We ran ωB97M-V/SMD//B3LYP-D4 on the second transition state in the aqueous oxidation of the Si-Sb bond of SiH2(OH)-SbH2 (a cluster model of antimony-doped silicon) by H2O2 with F⁻ (3 further explicit waters, etchant at 1 mol/L, its parts already together, multistep oxidation; at this point: Si-Sb breaks) (remark: the vibrations don't confirm a saddle) and found that its Si-Sb Wiberg bond order (bond to the leaving group) is 0.12, its intrinsic atomic orbital charge on the central Si is 1.35 e and its intrinsic atomic orbital charge on the leaving Sb is -0.56 e.